Bis(ethylbenzene)molybdenum adsorbed on model SiOCH: methylated a-SiO2, 2.8 Si-CH3 nm⁻², 1.4 OH nm⁻² (1.45 nm² supercell) was studied in transition-state theory on ωB97M-V//r2SCAN+rVV10 (remark: not checked against measurements; one patch of a glass that a learned potential made; the slab may have a lower form), where its Arrhenius desorption activation energy of the intact molecule at 250 °C equals 0.86 eV, its log10 of the molecular desorption rate constant in s⁻¹ at 150 °C equals 8.0, its log10 of the molecular desorption rate constant in s⁻¹ at 250 °C equals 10.0, its log10 of the molecular desorption rate constant in s⁻¹ at 350 °C equals 11.3 and its log10 of the molecular desorption rate constant in s⁻¹ at 450 °C equals 12.3.